Calculated properties

[DFT (r2SCAN)] BaMgAg2In2 in P-3m1: electric field gradient (EFG) Vzz at barium nuclei = -4.44 ×10²¹ V/m², EFG asymmetry parameter η at the Ba site = 0.00, Ba NQCC (absolute value) = 25.4 MHz, highest NQR transition frequency for Ba = 12.7 MHz, electric field gradient (EFG) Vzz at magnesium nuclei = 0.72 ×10²¹ V/m², EFG asymmetry parameter η at the Mg site = 0.00
[DFT (r2SCAN)] In3Sn2 in R-3m: reflectivity for light of wavelength 450 nm = 88 %, reflectivity for light of wavelength 550 nm = 88 %, reflectivity for light of wavelength 633 nm = 88 %, reflectivity for light of wavelength 650 nm = 87 %
[DFT (r2SCAN)] MnNiAs2 in No. 31: worst-axis ρ0λ = 22.5 ×10⁻¹⁶ Ω m²
[DFT (r2SCAN)] ScCoSi3 in No. 65: stiffness coefficient c44 = 65.7 GPa, stiffness coefficient c55 = 66.2 GPa, stiffness coefficient c66 = 85.8 GPa
[DFT (r2SCAN)] La2RhSi in No. 38: electric field gradient (EFG) Vzz at rhodium nuclei = -11.6 ×10²¹ V/m², EFG asymmetry parameter η at the Rh site = 0.08, electric field gradient (EFG) Vzz at silicon nuclei = -0.73 ×10²¹ V/m², EFG asymmetry parameter η at the Si site = 0.94
[r²SCAN+U] Ba2CuMn2F14 in No. 15: Cu local moment = -0.77 Bohr magnetons, Mn local moment = 2.46 Bohr magnetons
[hybrid DFT (HSE06)] LiCa2InGe2 in Pnma: calculated band-gap energy = 0.32 eV
[r²SCAN+rVV10] CH3LiO3 in Pna21: electron effective mass along b = 2.9 m_0, electron mass parallel to the a-axis = 3.5 m_0, electron mass parallel to the c-axis = 4.5 m_0
[r²SCAN+rVV10] Ca6As2PS in No. 14: formation energy = -1.44 eV atom⁻¹
[DFT (r2SCAN)] La3CoIn in No. 167: cell volume per atom = 29.7 Å³ per atom
[DFT (r2SCAN)] Ta6W5Ir in No. 71: DOS(EF) = 0.43 per eV per atom
[DFT (r2SCAN)] ZrPt2Cu2 in No. 12: worst-axis ρ0λ = 16.7 ×10⁻¹⁶ Ω m²